{"compound": "dried amorphous SiO2, with strained, exposed Si and 1.4 free OH per nm²", "system": "reaction SiH4 → SiH3* + H*, 1.45 nm² cell, gas at 10 Pa", "method": "transition-state theory on rev-vdW-DF2//r²SCAN+rVV10", "remark": "this method missed its lab check on sticking probabilities; one patch of a glass that a learned potential made; the product can fall back, so it assumes a further step that takes 1 s; the slab has a lower form; with estimated vibrations", "log₁₀ of the net reaction rate per surface site (s⁻¹) at 150 °C, side reactions ignored": -0.8, "log₁₀ of the net reaction rate per surface site (s⁻¹) at 250 °C, side reactions ignored": -0.4, "log₁₀ of the net reaction rate per surface site (s⁻¹) at 350 °C, side reactions ignored": -1.6, "log₁₀ of the net reaction rate per surface site (s⁻¹) at 450 °C, side reactions ignored": -2.9}
{"compound": "bare W(110)", "system": "reaction Mo(NtBu)2(NMe2)2 → Mo(NtBu)2(NMe2)* + NMe2* (Mo(NtBu)2(NMe2)2 = bis(tert-butylimido)bis(dimethylamido)molybdenum) at a full inhibitor layer of butanal (bound by butanal → C4H7O* + ½ H2; 4.0 per nm²), less one molecule per cell,, 1.48 nm² cell, gas at 10 Pa", "method": "transition-state theory on rev-vdW-DF2//r²SCAN+rVV10", "remark": "not checked against measurements; the inhibitors move aside, over an unknown barrier; the product can fall back, so it assumes a further step that takes 1 s; with estimated vibrations", "log₁₀ of the net reaction rate per surface site (s⁻¹) at 150 °C, side reactions ignored": -19.5, "log₁₀ of the net reaction rate per surface site (s⁻¹) at 250 °C, side reactions ignored": -17.3, "log₁₀ of the net reaction rate per surface site (s⁻¹) at 350 °C, side reactions ignored": -17.4}